Na in the symmetric tilt Σ3(111)/[1-10] GB of fcc Cu, substituting for Cu on the boundary plane, one solute atom per 0.66 nm²
functional: r2SCAN meta-GGA
remark: this method missed its lab check
segregation energy ΔE_seg from a bulk Cu substitutional site (negative if bound): 0.00 eV